{"formula": "ordered MgIn0.8Al0.2(110)", "sg": "P4/mmm, #123", "case": "8.9 Å thin film", "xc": "HSE06", "remark": "doubtful: it includes the strain energy of another functional's geometry", "specific surface energy [J/m^2]": 0.7}
{"formula": "NbMoN(100)", "sg": "P4/nmm, #129", "case": "6.1 Å thin film", "xc": "PET-OMat-S (machine-learned potential)", "specific surface energy [J/m^2]": 2.6}
{"formula": "PtPdZn4(100)", "sg": "C2/m, #12", "case": "12.2 Å thin film", "xc": "N12", "remark": "doubtful: it includes the strain energy of another functional's geometry", "specific surface energy [J/m^2]": 1.1}
{"formula": "YbAg2Si2(100)", "sg": "I4/mmm, #139", "case": "6.2 Å thin film", "xc": "r²SCAN", "specific surface energy [J/m^2]": 1.3}
{"formula": "NaTl2CrCl6(10-10)", "sg": "P-3m1, #164", "case": "11.9 Å thin film", "xc": "HSE06", "specific surface energy [J/m^2]": 0.1}
{"formula": "Ni8Sb(001)", "sg": "I4/mmm, #139", "case": "7.2 Å thin film", "xc": "PET-OMat-S (machine-learned potential)", "specific surface energy [J/m^2]": 2.0}
{"formula": "BaRhPdSb2(100)", "sg": "P4/nmm, #129", "case": "4.7 Å thin film", "xc": "PET-MAD-S 1.6 (machine-learned potential)", "specific surface energy [J/m^2]": 0.6}
{"formula": "Mg4Pt2PdAu(10-10)", "sg": "R-3m, #166", "case": "5.2 Å thin film", "xc": "PBEsol", "specific surface energy [J/m^2]": 1.4}
{"formula": "In8Sn3(110)", "sg": "C2/m, #12", "case": "4.3 Å thin film", "xc": "HSE06", "remark": "doubtful: it includes the strain energy of another functional's geometry", "specific surface energy [J/m^2]": 0.4}
{"formula": "CaPtCuGa2(100)", "sg": "P4/nmm, #129", "case": "8.5 Å thin film", "xc": "HSE06", "remark": "doubtful: it includes the strain energy of another functional's geometry", "specific surface energy [J/m^2]": 1.1}
{"formula": "TlI3(010)", "sg": "Pnma, #62", "case": "12.4 Å thin film", "xc": "r2SCAN+SOC", "remark": "doubtful: it includes the strain energy of another functional's geometry", "specific surface energy [J/m^2]": 0.1}
{"formula": "ScTiCo2(110)", "sg": "P4/mmm, #123", "case": "8.4 Å thin film", "xc": "LDA", "remark": "doubtful: it includes the strain energy of another functional's geometry", "specific surface energy [J/m^2]": 2.0}
{"formula": "InGaS2Se(010)", "sg": "Cm, #8", "case": "3.8 Å thin film", "xc": "TM", "remark": "doubtful: it includes the strain energy of another functional's geometry", "specific surface energy [J/m^2]": 0.4}
{"formula": "BaPt4Si4(100)", "sg": "I4/m, #87", "case": "16.9 Å thin film", "xc": "HSE06", "remark": "doubtful: it includes the strain energy of another functional's geometry", "specific surface energy [J/m^2]": 1.3}
{"formula": "Sc2MnRh3(010)", "sg": "Cmmm, #65", "case": "6.6 Å thin film", "xc": "HSEsol", "remark": "doubtful: it includes the strain energy of another functional's geometry", "specific surface energy [J/m^2]": 2.2}
{"formula": "La4CoBi2(100)", "sg": "I4/mmm, #139", "case": "7.4 Å thin film", "xc": "SOGGA", "remark": "doubtful: it includes the strain energy of another functional's geometry", "specific surface energy [J/m^2]": 0.9}
{"formula": "Sc4AuSe3(110)", "sg": "P2/c, #13", "case": "9.8 Å thin film", "xc": "optB88-vdW", "remark": "doubtful: it includes the strain energy of another functional's geometry", "specific surface energy [J/m^2]": 1.3}
{"formula": "Hf3GaN(110)", "sg": "Cmcm, #63", "case": "9.5 Å thin film", "xc": "r²SCAN", "specific surface energy [J/m^2]": 2.3}
{"formula": "Ta2RuCoSi2", "sg": "R-3m", "case": "(11-20) surface, 7.8 Å film", "xc": "PET-OMat-S (machine-learned potential)", "specific surface energy [J/m^2]": 2.0}
{"formula": "Ti4RuAg(110)", "sg": "P4/mmm, #123", "case": "6.4 Å thin film", "xc": "mBEEF", "remark": "doubtful: it includes the strain energy of another functional's geometry", "specific surface energy [J/m^2]": 2.1}
{"formula": "Co2Ni3Al2(100)", "sg": "C2/m, #12", "case": "3.7 Å thin film", "xc": "r²SCAN", "remark": "doubtful: it includes the strain energy of another functional's geometry", "specific surface energy [J/m^2]": 2.3}
{"formula": "NiTe(11-20)", "sg": "R3m, #160", "case": "5.2 Å thin film", "xc": "PET-OMat-S (machine-learned potential)", "specific surface energy [J/m^2]": 0.5}
{"formula": "TlAuI6(100)", "sg": "C2/m, #12", "case": "21.6 Å thin film", "xc": "r2SCAN+SOC", "remark": "doubtful: it includes the strain energy of another functional's geometry", "specific surface energy [J/m^2]": 0.1}
{"formula": "UFeAs2(100)", "sg": "P4/nmm, #129", "case": "5.9 Å thin film", "xc": "PBEsol", "specific surface energy [J/m^2]": 1.6}
{"formula": "Ca2AlF8(100)", "sg": "C2/m, #12", "case": "13.1 Å thin film", "xc": "WC", "remark": "doubtful: it includes the strain energy of another functional's geometry", "specific surface energy [J/m^2]": 0.6}
{"formula": "Zr5C4N(010)", "sg": "Immm, #71", "case": "7.0 Å thin film", "xc": "SG4", "remark": "doubtful: it includes the strain energy of another functional's geometry", "specific surface energy [J/m^2]": 1.8}
{"formula": "La4N2O3(010)", "sg": "C2/m, #12", "case": "5.5 Å thin film", "xc": "r²SCAN", "specific surface energy [J/m^2]": 1.2}
{"formula": "LaNiSb", "sg": "P63/mmc", "case": "(11-20) surface, 4.4 Å film", "xc": "r²SCAN", "specific surface energy [J/m^2]": 1.0}
{"formula": "Tl2ZrSe3(010)", "sg": "P21/m, #11", "case": "8.0 Å thin film", "xc": "r²SCAN", "specific surface energy [J/m^2]": 0.3}
{"formula": "HgSbAs(11-20)", "sg": "P3m1, #156", "case": "21.8 Å thin film", "xc": "BEEF-vdW", "remark": "doubtful: it includes the strain energy of another functional's geometry", "specific surface energy [J/m^2]": 0.2}
{"formula": "Ag13In2", "sg": "P-1", "case": "(110) surface, 7.8 Å film", "xc": "TM", "remark": "doubtful: it includes the strain energy of another functional's geometry", "specific surface energy [J/m^2]": 1.4}
{"formula": "V4Fe5Al", "sg": "P4/mmm", "case": "(110) surface, 8.0 Å film", "xc": "r²SCAN", "remark": "doubtful", "specific surface energy [J/m^2]": 2.4}